Simulation summary

1. Mg2Cd2Hg2Te5S (C2): HSE calculated bandgap energy 1.4 eV
2. ordered Sc0.75Al0.25N (C2/m): DFT-LDA calculated minimum direct band gap 1.235 eV
3. BeSe3TeZn3 (R3m): GGA-PBEsol lowest zone-center optical phonon frequency (negative if imaginary) 40.32 1/cm
4. manganese disulfide (MnS2) (P-3m1): DFT-LDA (remark: doubtful) lowest zone-center optical phonon frequency (negative if imaginary) 264.2 1/cm
5. C2SiTi (P63mc), 20 GPa: GGA-PBEsol cell volume per atom 11 Å^3/atom
6. S2TeZn3 (I-4m2), under biaxial strain of +3.6% in the (001) plane: r²SCAN energy relative to the unstrained structure 13.86 meV/atom, mean in-plane normal stress in the tension-positive convention 2.712 GPa
7. Ti3Zn2Ga (P4/mmm): AM05 cell volume per atom 15 Å^3/atom
8. CoHfRuSi (F-43m): GGA-PBEsol formation energy per atom -0.6 eV atom⁻¹
9. Cd2Fe3Si (R-3m): DFT-LDA DOS within ~0.2 eV of EF 0.865 states/eV per atom, DOS spin polarization near EF -59.07 %, maximum atom-resolved spin moment 2.071 μ_B
10. BaPbSnO4 (Cmcm): GGA-PBEsol (remark: without LO-TO splitting) highest Γ-point phonon frequency 727 1/cm
11. GeMgO6Sc2 (P-3m1), under biaxial strain of -1.6% in the (0001) plane: M05-2X calculated bandgap energy 4.4 eV
12. Cd5O6Sr (C2/m): MACE-MPA-0+D3(BJ) (machine-learned potential) ΘD (elastic) 335.4 K
13. MgPdPt6 (Fm-3m): rSCAN formation energy per atom -0.4 eV atom⁻¹
14. SrGaAlS4 (P4/nbm): GGA-PBEsol K0 39 GPa
15. CHf2NTi2 (Pm): HSE calculated bandgap energy 0.0 eV
16. Br4Cs2I2Te (I4/mmm): HSE aggregate shear-wave velocity VS 1.018 km s⁻¹, ΘD (elastic) 96.71 K
17. AcLuNa2S4 (P2/m): HSE (remark: without LO-TO splitting) highest Γ-point phonon frequency 280 1/cm
18. C6MgN6O6Sr2 (R-3): GGA-PBEsol (remark: without LO-TO splitting) highest Γ-point phonon frequency 1555 1/cm
19. Pd2ZnZr (P63/mmc): r²SCAN bulk resistivity at room temperature 21 μΩ cm
20. MoZn (P21/m): optB88-vdW DOS within ~0.2 eV of EF 0.457 states/eV per atom, mean magnitude of the group velocity on the Fermi surface 4.193 10⁵ m/s
21. S2Se4SiSn2 (P3m1), 1 GPa: rVV10 cell volume per atom 24 Å^3/atom
22. As2HfPdSr (I-4m2): HSE cell volume per atom 23 Å^3/atom
23. ordered Ba0.5Sr0.5 (Fd-3m): r2SCAN+SOC calculated bandgap energy 0.0 eV
24. ordered In0.75Ga0.25N (I-42m): PBEsol on HSE06 bands with spin–orbit coupling isotropically averaged electron mobility μe at room temperature 3310 cm² V⁻¹ s⁻¹, μn (⊥ c, T = 300 K) 3384 cm² V⁻¹ s⁻¹, μn (∥ strain plane, avg., 300 K) 3384 cm² V⁻¹ s⁻¹, μp at room temperature (isotropic average) 62.78 cm² V⁻¹ s⁻¹, basal-plane μp at room temperature 62.00 cm² V⁻¹ s⁻¹, μp (∥ strained plane, avg., 300 K) 62.00 cm² V⁻¹ s⁻¹
25. TaMoW6 (P4/mmm): WC (remark: doubtful: it includes the strain energy of another functional's geometry) formation energy per atom -0.1 eV atom⁻¹
26. Cd2Cl7K3 (I4/mmm): LC-ωPBE calculated bandgap energy 9.2 eV
27. Co3MoRu3Ti (P4mm): rVV10 DOS within ~0.2 eV of EF 1.232 states/eV per atom
28. FeSi-type cobalt monosilicide, -1.2% uniaxial strain parallel to [110]: HSE calculated bandgap energy 0.0 eV
29. O6Sr2TiZr (Pm): PBEsol+DMFT long-time d-shell moment in the paramagnet (maximum over sites) 0.026 μ_B, largest equal-time local magnetic moment of any d shell 1.200 μ_B
30. SeSn3Te2 (P-3m1): HSE formation energy per atom -0.3 eV atom⁻¹
31. AlPd4Zn3 (I4/mmm): GGA-PBEsol (remark: without LO-TO splitting) highest Γ-point phonon frequency 283 1/cm
32. SnTa5 (Cmmm): GGA-PBEsol formation energy per atom 0.0 eV atom⁻¹